Calculated properties

orthorhombic YbNiIr [Imma, no. 74] | r²SCAN | average Bader charge of Yb 1.39 e | average Bader charge of Ni -0.27 e | average Bader charge of Ir -1.12 e
monoclinic K₆H₂Cl₃F [C2/m, no. 12] | r2SCAN+rVV10 | average Bader charge of K 0.83 e | average Bader charge of H -0.78 e | average Bader charge of Cl -0.84 e | average Bader charge of F -0.88 e
orthorhombic BiSc₂WO₈ [Cmmm, no. 65] | r²SCAN | average Bader charge of Bi 2.29 e | average Bader charge of Sc 2.15 e | average Bader charge of W 3.15 e | average Bader charge of O -1.22 e
Ba2InBiAs [P21/m] | r2SCAN+rVV10 | average Bader charge of Ba 1.30 e | average Bader charge of In -0.06 e | average Bader charge of Bi -1.04 e | average Bader charge of As -1.49 e